Calculations on the reaction Zr* + TMEDA(g) → Zr(TMEDA)* (TMEDA = tetramethylethylenediamine) at a top Zr atom (originally bonded to 6 F; already out on the surface, 6.4 Å from its lattice site) on fluorinated monoclinic ZrO2(-111), with 18.0 F per nm² (in a rebuilt form of the surface, 1.33 nm² cell) with rev-vdW-DF2//r²SCAN+rVV10 (remark: not checked against measurements; the surface has many rebuilt forms, and lower ones may exist; the surface is metastable, as it has a lower form) yield a reaction energy of the ligand's uptake of -2.17 eV.